DFT results

1. Zn2LaBaSi2 (No. 164), +1% (0001) biaxial strain: r²SCAN density of states within about 0.2 eV of the Fermi level 0.532 states/eV per atom, energy relative to the unstrained cell 2.175 meV/atom, mean in-plane stress, positive in tension 1.408 GPa
2. NaCl-type GaP: PBEsol density of states within about 0.2 eV of the Fermi level 0.522 states/eV per atom, mean Fermi velocity 8.331 10⁵ m/s
3. Sn2GeSi (Pmm2), -2.25% uniaxial strain along [010]: BLYP density of states within about 0.2 eV of the Fermi level 0.108 states/eV per atom, energy relative to the unstrained cell 3.424 meV/atom, uniaxial stress, positive in tension -1.678 GPa
4. Bi2Te3-type In2Te3 (R-3m): r2SCAN-L density of states within about 0.2 eV of the Fermi level 0.250 states/eV per atom
5. ZnTi4 (No. 139), -1.2% (100) biaxial strain: LDA density of states within about 0.2 eV of the Fermi level 1.328 states/eV per atom
6. Al4Ge (No. 87): mBEEF density of states within about 0.2 eV of the Fermi level 0.376 states/eV per atom
7. GaMnV (No. 107): r²SCAN density of states within about 0.2 eV of the Fermi level 0.960 states/eV per atom, mean Fermi velocity 2.387 10⁵ m/s
8. Nb4Al (No. 87): optB86b-vdW density of states within about 0.2 eV of the Fermi level 1.208 states/eV per atom